amorphous InGaZnO4 (cooled at 270 K/ps), Ga atom (neighbours O at 1.84, 1.86, 2.09 and 2.16 Å; H at 1.66 Å; nearest metal In at 3.03 Å; 1.66 Å from the defect) at an O vacancy holding one H (charge +1; as H on metal; the missing O was bonded to 2 In and 1 Ga; nearest metals Ga at 1.9 Å, In at 2.3 Å, In at 2.6 Å, Zn at 2.8 Å and In at 3.1 Å)
functional: r2SCAN
remark: such values missed their lab check; a learned potential made the glass
⁷¹Ga quadrupolar coupling constant C_Q: 21.2 MHz
quadrupolar asymmetry: 0.45